First-principles data

At the DFT-r2SCAN level, a (1 0 1)-oriented surface of Mn2Ru2Al [I4/mmm, #139] shows a surface energy of 2.52 J/m².
At the DFT-r2SCAN level, the (100) surface of LiCa4B3N6 [Im-3m] (remark: may be polar) shows a surface energy of 1.73 J/m².